First-principles data

YPt2Si2 (I4/mmm) | LAK (remark: not checked against measurements; the lattice has imaginary phonons at 295 K in one or more functionals) | Fermi surface area summed over both spins 27.2 Å⁻² | mean Fermi velocity 6.22 ×10⁵ m/s | density of states at the Fermi level 0.531 states/(eV atom)
TaIr (Pmma, #51) | TASK (remark: not checked against measurements; the lattice has imaginary phonons at 295 K in one or more functionals) | Fermi surface area summed over both spins 34.1 Å⁻² | mean Fermi velocity 5.64 ×10⁵ m/s | density of states at the Fermi level 0.665 states/(eV atom)
Pd3Be (Cmcm, #63) | TASK (remark: not checked against measurements) | Fermi surface area summed over both spins 25.6 Å⁻² | mean Fermi velocity 7.88 ×10⁵ m/s | density of states at the Fermi level 0.270 states/(eV atom)